First-principles data

A surface Ru atom (bonded to H and 9 Ru; level with the adsorbate-free surface's top heavy atom; one of 2 alike) beside reacted SiH(NMe2)3 (split into C6H18N3Si (on Ru) and H (on Ru)) on pristine ruthenium (0001) substrate (adsorbed at an areal density of 0.99/nm²) was studied in PBEsol ΔSCF on r2SCAN+rVV10 geometries (remark: its lab check passed, but had no case like this; other products may be lower), where its Fermi-referenced Ru 3d5/2 XPS binding energy calibrated to a single measured peak equals 279.64 eV and its E<sub>B</sub>(Ru 3d5/2) − E<sub>B</sub>(substrate Ru 3d5/2) equals -0.36 eV.